Simulation summary

When Si-substituted wurtzite GaN (cation-site fraction 12.5%) with compensating cation vacancies (cation-site fraction 4.17%) (zero stress, one Ga40Si6N48 special quasirandom structure (SQS)) is calculated with PBEsol (remark: not checked against measurements), the lattice constant a is 3.154 Å and the lattice constant c is 5.132 Å.

When free-standing 2H-MoSe2 monolayer with an adsorbed S atom is calculated with rev-vdW-DF2, the most stable charge with Fermi level in mid gap is 0.00 e.

We ran scalar-relativistic ωB97M-V on an isolated Na⁰–Sc⁰ atom pair (lowest electronic state obtained, classical binary collision, repulsive part of the potential only, energy in the centre-of-mass frame) (remark: not checked against measurements) and found that its momentum-transfer cross section (at 100 eV) is 2.92 Å², its momentum-transfer cross section (at 300 eV) is 1.49 Å², its momentum-transfer cross section (at 1000 eV) is 0.690 Å² and its momentum-transfer cross section (at 3000 eV) is 0.292 Å².

When an In atom (with a share of the trapped electrons; neighbours O at 2.19, 2.45 and 2.45 Å; nearest metal Ga at 2.81 Å; 2.55 Å from the defect) at an O vacancy holding one H (charge -1; as H on metal; the missing O was bonded to 1 Ga and 2 Zn; nearest metals Ga at 1.8 Å, Zn at 2.1 Å, In at 2.5 Å, Zn at 3.0 Å and Zn at 3.4 Å) in amorphous InGaZnO4 is calculated with r²SCAN (remark: a learned potential made the glass; metals trap two of the electrons, and in HSE06 such forms are almost never as stable as charge +1; includes a lasting rearrangement of the glass), the gain of s electrons in the atom's sphere (relative to the same atom without the defect) is 0.39.